First-principles data

alpha-quartz SiO2 in P3221, #154, substitutional gold on the silicon site, charge -2, spin 1/2, about C1 symmetry, nucleus: Au with 4 O at 1.97 to 2.38 Å, part of the defect and with the most spin | PBEsol on HSE06 geometries (remark: transition-metal guests' couplings missed their lab check; the orbital term is left out, and may be large) | isotropic part of the ¹⁹⁷Au hyperfine tensor 495 MHz | axial hyperfine constant b of the ¹⁹⁷Au nucleus (where A∥ = a + 2b) 15.0 MHz
Si, aluminum-gold pair (Al_Si–Au_Si), charge -1, spin 1/2, about Cs symmetry, nucleus: Au with 3 Si at 2.36 to 2.40 Å and 1 Al at 2.53 Å, part of the defect, 2.4 Å from the atom with the most spin | HSE06 (remark: transition-metal guests' couplings missed their lab check; the orbital term is left out, and may be large) | isotropic part of the ¹⁹⁷Au hyperfine tensor -38.8 MHz | axial hyperfine constant b of the ¹⁹⁷Au nucleus (where A∥ = a + 2b) 19.3 MHz